First-principles data

compound, functional, remark, result, experimental value
Fm-3m NaI(100) on Pmn21 Cu2ZnSiS4(110), r²SCAN+rVV10 with HSE06 band edges, -, valence band step from Cu2ZnSiS4 to NaI -0.809 eV; conduction band step from Cu2ZnSiS4 to NaI 0.959 eV, -
"Fm-3m LiBr(110) on Fm-3m K2Se(110), fit 2", r²SCAN+rVV10 with HSE06 band edges, -, valence band step from K2Se to LiBr -2.04 eV; conduction band step from K2Se to LiBr 1.13 eV, -
monoclinic As2S3(010) deposited on rhombohedral InGaZnO4(11-20), r²SCAN+rVV10 with HSE06 band edges, -, valence band step from InGaZnO4 to As2S3 1.29 eV; conduction band step from InGaZnO4 to As2S3 1.01 eV, -
Fm-3m LiCl(100) on P-4m2 InGaAs2(001) [zincblende (100)], r²SCAN+rVV10 with HSE06 band edges, -, valence band step from InGaAs2 to LiCl -3.88 eV; conduction band step from InGaAs2 to LiCl 3.46 eV, -
P42/nmc ZrO2(100) on F-43m GaN(110), r²SCAN+rVV10 with HSE06 band edges, -, valence band step from GaN to ZrO2 -1.37 eV; conduction band step from GaN to ZrO2 1.32 eV, "the interface of GaN with ZrO2: valence band offset = 1 eV (GaN's edge is the higher, film, ZrO2 by atomic layer deposition, XPS), conduction band offset = 1.2 eV (ZrO2's edge is the higher, film, ZrO2 by atomic layer deposition, XPS)"
cubic CdF2(110) deposited on γ-Bi2MoO6(120), r²SCAN+rVV10 with HSE06 band edges, -, valence band step from Bi2MoO6 to CdF2 -2.13 eV; conduction band step from Bi2MoO6 to CdF2 0.0517 eV, -
rhombohedral Al2O3(01-12) deposited on wolframite NiWO4(010), r²SCAN+rVV10 with HSE06 band edges, -, valence band step from NiWO4 to Al2O3 0.391 eV; conduction band step from NiWO4 to Al2O3 4.70 eV, -
hexagonal MoS2(0001) deposited on foordite SnNb2O6(100), r²SCAN+rVV10 with HSE06 band edges, -, valence band step from SnNb2O6 to MoS2 -0.0555 eV; conduction band step from SnNb2O6 to MoS2 -1.09 eV, -
cubic BaF2(111) deposited on cubic LaAlO3(110), r²SCAN+rVV10 with HSE06 band edges, -, valence band step from LaAlO3 to BaF2 -3.51 eV; conduction band step from LaAlO3 to BaF2 0.457 eV, -
P-3m1 MgAl2C2(10-11) on F-43m AlP(110), r²SCAN+rVV10 with HSE06 band edges, -, valence band step from AlP to MgAl2C2 0.855 eV; conduction band step from AlP to MgAl2C2 1.12 eV, -
cubic KZnF3(100) deposited on rock-salt MgO(100), r²SCAN+rVV10 with HSE06 band edges, -, valence band step from MgO to KZnF3 -1.81 eV; conduction band step from MgO to KZnF3 -2.13 eV, -
"F-43m ZnS(110) on Cmc21 SrBi2Ta2O9(100), fit 2", r²SCAN+rVV10 with HSE06 band edges, -, valence band step from SrBi2Ta2O9 to ZnS 1.41 eV; conduction band step from SrBi2Ta2O9 to ZnS 1.08 eV, -
cubic NaBr(100) deposited on tetragonal InGaSb2(001) [zincblende (100)], r²SCAN+rVV10 with HSE06 band edges, -, valence band step from InGaSb2 to NaBr -3.37 eV; conduction band step from InGaSb2 to NaBr 1.86 eV, -
cubic CdS(100) deposited on defect chalcopyrite ZnIn2Se4(100), r²SCAN+rVV10 with HSE06 band edges, -, valence band step from ZnIn2Se4 to CdS -0.512 eV; conduction band step from ZnIn2Se4 to CdS -0.218 eV, -
TiO2(100) (P42/mnm) deposited on tetragonal CaO2(001), r²SCAN+rVV10 with HSE06 band edges, -, valence band step from CaO2 to TiO2 -0.622 eV; conduction band step from CaO2 to TiO2 -2.36 eV, -
cubic BaF2(111) deposited on fergusonite GdNbO4(010), r²SCAN+rVV10 with HSE06 band edges, 4f levels left out, valence band step from GdNbO4 to BaF2 -1.93 eV; conduction band step from GdNbO4 to BaF2 1.72 eV, -
cubic ZnS(100) deposited on orthorhombic SrCO3(101), r²SCAN+rVV10 with HSE06 band edges, -, valence band step from SrCO3 to ZnS 2.09 eV; conduction band step from SrCO3 to ZnS -0.904 eV, -
Fm-3m BaS(100) on Pnma GeSe(100), r²SCAN+rVV10 with HSE06 band edges, -, valence band step from GeSe to BaS -1.07 eV; conduction band step from GeSe to BaS 0.668 eV, -
R-3m Sr3V2O8(0001) on Cm ScAl3N4(010) [wurtzite (11-20)], r²SCAN+rVV10 with HSE06 band edges, -, valence band step from ScAl3N4 to Sr3V2O8 -2.03 eV; conduction band step from ScAl3N4 to Sr3V2O8 -1.84 eV, -
cubic Rb2SnCl6(111) deposited on cubic Cs2SnCl6(111), r²SCAN+rVV10 with HSE06 band edges, -, valence band step from Cs2SnCl6 to Rb2SnCl6 0.127 eV; conduction band step from Cs2SnCl6 to Rb2SnCl6 -0.0173 eV, -
rhombohedral NdAlO3(11-20) deposited on tetragonal Ba3SiO5(112), r²SCAN+rVV10 with HSE06 band edges, 4f levels left out, valence band step from Ba3SiO5 to NdAlO3 -2.05 eV; conduction band step from Ba3SiO5 to NdAlO3 -1.31 eV, -
hexagonal ZnO(10-10) deposited on rhombohedral Al2O3(01-12), r²SCAN+rVV10 with HSE06 band edges, -, valence band step from Al2O3 to ZnO 1.48 eV; conduction band step from Al2O3 to ZnO -4.19 eV, "the interface of ZnO with Al2O3: valence band offset = 0 eV (in size, ZnO is Al-doped)"
orthorhombic CaTiO3(001) deposited on cubic GaP(110), r²SCAN+rVV10 with HSE06 band edges, -, valence band step from GaP to CaTiO3 -3.41 eV; conduction band step from GaP to CaTiO3 -1.70 eV, -
monoclinic ZnSiO3(110) deposited on SiC(110) (F-43m), r²SCAN+rVV10 with HSE06 band edges, -, valence band step from SiC to ZnSiO3 -2.09 eV; conduction band step from SiC to ZnSiO3 1.24 eV, -